DFT results

At the HSE06+D3(BJ)//r²SCAN+rVV10 level, 2-atom Ru cluster on the clean buckled-dimer Ge(100)-p(2×2) surface (putative ground state, reactive adsorption included) (remark: the same calculation in r2SCAN+rVV10 missed its lab check; an atom lies within the surface; the lowest form lies wholly beneath the top layer; it reacts with the surface, and a lower structure may well be missing) shows an energy gain per atom on clustering of isolated adatoms (positive if clustering is favourable) of -0.52 eV and an average binding energy per atom of the supported cluster, free-atom reference (positive = bound) of 5.04 eV.

At the rev-vdW-DF2 level, an adsorbed Zn6 cluster on fully H-capped 4H-SiC(0001) (one Si–H bond per top-layer Si) (lowest-energy structure found, unreacted with the surface) (remark: the same calculation in r2SCAN+rVV10 missed its lab check; a larger cell may hold a lower, longer shape) shows an energy gain per atom on clustering of isolated adatoms (positive if clustering is favourable) of 0.17 eV, a ΔE for detaching one adatom to infinite separation on the surface of 0.21 eV, an energy per metal atom referenced to the bulk phase of the metal of 0.84 eV, an average binding energy per atom of the supported cluster, free-atom reference (positive = bound) of 0.26 eV, an energy cost of dividing into two surface-bound clusters with 4 and 2 atoms of 0.33 eV and an energy cost of dividing into two surface-bound clusters with 3 and 3 atoms of 0.50 eV.

At the r²SCAN level, a Ga atom (bonded to 4 O; 3.60 Å from the defect) at interstitial H (charge +1; as a hydroxyl; nearest metals Ga at 2.4 Å, Ga at 2.5 Å, Ga at 2.5 Å, Ga at 2.6 Å and Ga at 3.0 Å) in amorphous Ga₂O₃ (remark: such values missed their lab check; a learned potential made the glass) shows a C_Q(⁷¹Ga) of -7.8 MHz and a ηQ of 0.43.

At the HSE06 level, Cd on Ga's site next to P on N's site in wurtzite GaN [P63mc] (charge 0, spin 1/2, about Cs symmetry, nucleus: N with 4 Ga at 1.94 to 1.96 Å, 3.17 Å from the atom with the most spin, mean of 2 alike) shows a ¹⁴N HFC principal value Aii (lowest in magnitude) of 3.79 MHz, a principal component of A(¹⁴N) with the second-largest magnitude of 3.80 MHz, a principal ¹⁴N hyperfine coupling constant of largest magnitude of 11.3 MHz and a part of the ¹⁴N hyperfine constant a_iso due to core-electron spin polarization of -2.47 MHz.

At the r²SCAN on HSE06 geometries level, a complex of Cl substituting for O and Al substituting for Zr in monoclinic O₂Zr [P2₁/c, No. 14] (charge -1, spin 1/2, on the O site with 3 Zr at a mean 2.09 Å, about C1 symmetry, nucleus: Zr with 7 O at 2.03 to 2.33 Å, 3.96 Å from the atom with the most spin) shows a spin density integrated over the atom's Voronoi cell of 0.029 electrons.

At the r²SCAN+rVV10 level, layered hexagonal (held flat) AlN with Li on 4.17% of the cation sites and P on 4.17% of the cation sites (stress-free, one quasi-random Al44Li2P2N48 cell) shows an ECN of N of 4.5 and an average length of bonds to N of 1.928 Å.

According to r²SCAN ΔSCF, an O atom (neighbours Ga at 1.83 Å (which has 4 O), Ga at 1.96 Å (5 O), Ga at 1.97 Å (5 O)) in amorphous Ga-Zn oxide (Ga:Zn = 5:1) (defect-free, quenched sample 7) (remark: not checked against measurements; a learned potential made the glass) has an O 1s BE shift vs. mean O BE of the defect-free film of -0.46 eV.

According to r²SCAN+rVV10 on r²SCAN geometries, the recoil ejection of HF from the surface of α-cristobalite SiO₂(101) bearing 4.9 F per nm², subsequently dosed with 4.9 HF per nm² (outward-normal kick to the whole HF, not covalently bound, F 1.21 Å below the topmost atom, 1.63 nm² surface cell at 0 K) (remark: not checked against measurements) has an unrelaxed removal energy of neutral HF (all atoms fixed) of 1.20 eV.